Simulation summary

bare monoclinic ZrO2(-111), surface Zr atom (bonded to 6 O, and to N of the adsorbate; 1.1 Å below the adsorbate-free surface's top heavy atom) beside intact adsorbed HNMe2, coverage 0.75 per nm² by HSE06 ΔSCF on r²SCAN+rVV10 geometries (remark: its lab check passed, but had no case like this; its calibration, in a metal, may not carry over; less sure for a transition metal in a compound) → core-level Zr 3d5/2 binding energy (from the vacuum level of the adsorbate-free surface, calibrated to one measured line) 186.88 eV